First-principles data

formula	symmetry	system	method	result
Al3Ir2	I4/mmm	-	HSEsol	density of states within about 0.2 eV of the Fermi level 0.443 states/eV per atom
TiNi2Pb	Fm-3m	-	r2SCAN+rVV10	density of states within about 0.2 eV of the Fermi level 0.595 states/eV per atom; mean Fermi velocity 3.496 10⁵ m/s
ordered Zr0.5Ti0.5As	P-3m1	-	r2SCAN-L	density of states within about 0.2 eV of the Fermi level 0.761 states/eV per atom
BiTl4	P-3m1	-	WC	density of states within about 0.2 eV of the Fermi level 0.485 states/eV per atom
PdZr2Si2	Immm	-	r2SCAN meta-GGA	density of states within about 0.2 eV of the Fermi level 0.571 states/eV per atom
Ti6Si2C	P4/mmm	-	HSE06 hybrid DFT	density of states within about 0.2 eV of the Fermi level 0.654 states/eV per atom; shear modulus (Hill average) 75.09 GPa; Young's modulus (Hill average) 195.0 GPa; elastic constant C11 281.9 GPa; elastic constant C12 108.6 GPa; elastic constant C13 122.3 GPa
L12 TaIr3	Pm-3m	at 6 GPa	r2SCAN meta-GGA	density of states within about 0.2 eV of the Fermi level 0.303 states/eV per atom; mean Fermi velocity 6.828 10⁵ m/s
InCuMg	F-43m	-	LAK	density of states within about 0.2 eV of the Fermi level 0.393 states/eV per atom; mean Fermi velocity 11.04 10⁵ m/s
Al3Pt2Pd	P4/mmm	-	WC	density of states within about 0.2 eV of the Fermi level 0.312 states/eV per atom
WPd3	I4/mmm	-1% uniaxial strain along [110]	HSE06 hybrid DFT	density of states within about 0.2 eV of the Fermi level 0.478 states/eV per atom; mean Fermi velocity 5.392 10⁵ m/s; energy relative to the unstrained cell 1.393 meV/atom; uniaxial stress, positive in tension -3.139 GPa
Hf3S2Se2Te2	P3m1	-2.25% biaxial strain parallel to (0001), zero out-of-plane strain	rVV10	density of states within about 0.2 eV of the Fermi level 0.255 states/eV per atom; energy relative to the unstrained cell 9.977 meV/atom; mean in-plane stress, positive in tension -2.710 GPa
Zr5Si	Cmmm	-	BEEF-vdW	density of states within about 0.2 eV of the Fermi level 1.360 states/eV per atom